Simulation summary

| Compound | Space group | System | Theory | Remark | Result |
|---|---|---|---|---|---|
| Ca4AuAg2 | R-3m | Pt substituting for Ag, 1 in 8 | vdW-DF-cx | - | near-Fermi-level density of states (DOS, window half-width ≈ 0.4 eV) 0.666 states/eV per atom |
| Pd$_{6}$Ge$_{2}$Sb | P$\bar{6}$2m | - | PET-OMat-S (machine-learned potential) | - | volume per atom 16.2 Å^3/atom |
| GaAl$_{3}$PSb$_{3}$ | R3m | - | PET-OMat-S (machine-learned potential) | - | lowest zone-center optical phonon frequency (negative if imaginary) 41.25 cm^-1 |
| GeSi$_{7}$ | R3m | In-for-Si substitution (site 12 of 14), 1 in 42 | HSE06 hybrid DFT | doubtful | substitution energy E$_{sub}$ 1.45 eV |
| Tl$_{2}$Cr$_{2}$PbO$_{8}$ | R$\bar{3}$m | Co-for-Cr substitution, 1 in 4 | MS-B86bl | - | calculated max. energy gap near E$_{F}$ 0.659 eV; calculated HOMO-LUMO energy gap ΔE$_{HL}$ 0.000 eV |
| FeAs$_{4}$ | C2/m | (110)-oriented surface, 10.5 Å film | r2SCAN meta-GGA | - | VBM depth below vacuum 4.96 eV |
| LiNbO3-type ZnGeO$_{3}$ | - | Cd-for-Zn substitution, 1 in 8 | r2SCAN meta-GGA | - | lattice constant a 5.051 Å; cell length c 13.04 Å; mean dopant–neighbour distance over the 3 closest atoms 2.110 Å; relative change in mean atomic volume 1.283 % |
| Co3B | Pnma | - | r2SCAN meta-GGA | - | formation energy per atom -0.13 eV per atom |